## Ca2Fe2OS2F2 [I4/mmm]
r2SCAN+SOC results
net spin moment: 0.89 μB per atom

## Cd2GeSe4 [I-42m], +2.4% biaxial strain in the (001) plane
DFT (r2SCAN) results
strain-induced change in total energy: 2.478 meV per atom
mean in-plane stress (negative in compression): 0.586 GPa

## lanthanum digermanide [#141], cell parameters taken from LaSi2
DFT (r2SCAN) results
lowest zone-centre optic mode frequency (negative when imaginary): 65.12 cm-1
phonon-limited in-plane resistivity ρab at 300 K: 35.50 μΩ·cm
phonon contribution to the c-axis resistivity at 300 K: 36.31 μΩ·cm
total EPC strength λ: 0.709
electronic MFP λe (T = 300 K): 4.610 nm
lab value: unstrained LaGe2 (phase not stated): resistivity 87 μΩ cm (298 K)

## Sc2ZrO [Cmmm]
r2SCAN+rVV10 results
ΔHf: -1.63 eV per atom

## Zr4AgSnC2 [#187]
MACE-MPA-0 (machine-learned potential) results
B0: 133 GPa

## Sc3Al3P2O6 [#12]
DFT-PBEsol results
mean atomic volume: 12.6 A^3/atom

## Ti4SnC2Se [P-6m2], on the lattice of Zr4SnC2Se
DFT (r2SCAN) results
electronic DOS in a window of about ±0.2 eV centered on the Fermi energy: 0.545 states/eV per atom

## La8SeO3 [#8]
DFT-PBEsol results
ΔHf: -1.55 eV per atom

## Hf2SSeTe2 [P3m1]
DFT (r2SCAN) results
remark: doubtful: it includes the strain energy of another functional's geometry
ΔHf: -1.32 eV per atom

## ZrTiZnGa [#119]
LDA (VWN) results
electronic DOS in a window of about ±0.2 eV centered on the Fermi energy: 0.822 states/eV per atom
mean carrier speed at the Fermi energy: 3.111 10⁵ m/s

## IrRh2Al4 [#65]
PBEsol+DMFT results
highest long-lived on-site d-electron moment in the paramagnetic (PM) phase: 0.038 μB
max. d-shell μ_inst: 1.114 μB
quasiparticle mass renormalization: 1.035

## Ba2CN2BrCl [#8]
SevenNet-0+D3(BJ) (machine-learned potential) results
B0: 33 GPa